Computed values

gaseous NiCl2(SMe2), name: dichloro(dimethyl sulfide)nickel by ωB97M-V//ωB97X-D3(BJ) (remark: spin-contaminated) → S 3p contribution to the hole orbital after ionisation without geometry relaxation 48 %, Cl 3p contribution to the hole orbital after ionisation without geometry relaxation 31 %, Ni 3d contribution to the hole orbital after ionisation without geometry relaxation 13 %, H 1s contribution to the hole orbital after ionisation without geometry relaxation 5 %, hole-orbital RMS radius (vertical ionisation) 2.2 Å